Calculated properties

compound; symmetry; method; result
uranium silver phosphide (UAgP2); I4/mmm; LDA; net magnetic moment 0.3 μB/atom
Cu2ZnSnS4; Pmn21; r2SCAN+D3(BJ); theoretical band gap 0.5 eV